Simulation summary

With DFT-r2SCAN, we obtain for Mg solute at the Σ5(210)[001] STGB in fcc Rh (solute on the roomiest Rh site, 0.81 nm² of boundary per solute atom) (remark: this method missed its lab check) a segregation energy relative to a substitutional site in bulk Rh (negative = favorable segregation) of -0.43 eV.
With DFT-r2SCAN, we obtain for F at the Rh(111)/TiN(001) coincidence interface (on the highest-compression Rh site, 1 solute per 1.00 nm², 16:11 surface-cell ratio, 4.3° in-plane rotation, TiN under 2.4% and -0.8% strain) (remark: not checked against measurements; an idealized interface, with no sites tried inside the TiN) a segregation energy relative to a substitutional site in bulk Rh (negative = favorable segregation) of -0.57 eV.
With DFT-PBEsol, we obtain for Si at the coincidence interface of Rh(111) with N-terminated WC-type TaN(0001) (one solute atom per 1.00 nm², matched at 16:13 surface cells, rotated by 13.9°, TaN strained by 1.5% and 1.5%) (remark: not checked against measurements; an idealized interface, with no sites tried inside the TaN) a min E_seg vs. substitutional solute in bulk Rh (E_seg < 0: segregation favored) of -0.39 eV.
Calculations on interfacial Mn in the Rh(111)/SiO₂(0001) coincidence interface (crystalline SiO₂, α-quartz structure, O-terminated) (on the highest-compression Rh site, 1 solute per 0.81 nm², 13:4 surface-cell ratio, 13.9° in-plane rotation, SiO₂ under -1.5% and -1.5% strain) with DFT-r2SCAN (remark: not checked against measurements; an idealized interface, with no sites tried inside the SiO2) yield a segregation energy relative to a substitutional site in bulk Rh (negative = favorable segregation) of -1.06 eV.
Calculations on Ru at the Rh(111)/β-Si₃N₄(0001) coincidence interface (1.56 nm² of interface per solute atom, surface cell ratio 25:3, relative rotation 30°, residual Si₃N₄ strain 2% / 2%) with DFT-PBEsol (remark: not checked against measurements; an idealized interface, with no sites tried inside the Si3N4) yield a min E_seg vs. substitutional solute in bulk Rh (E_seg < 0: segregation favored) of -0.08 eV.